Calculated properties

Crystal & Space group & System & Theory & Remark & Isotropic ⁷³Ge hyperfine constant [MHz] & ⁷³Ge axial hyperfine parameter b (defined by A∥ = a + 2b) [MHz] \\
\hline
diamond-cubic Ge & Fd-3m & Cu on Ge's site, at the measured lattice, charge -1, spin 1, about C3v symmetry, nucleus: Ge with 4 Ge at 2.44 to 2.45 Å, 3.96 Å from the atom with the most spin, mean of 3 alike & r2SCAN on HSE06 geometries & the ground state is unsure; probably depends on the cell's size; sensitive to the k-mesh; the isotropic part lacks core polarization & -2.66 & -0.58 \\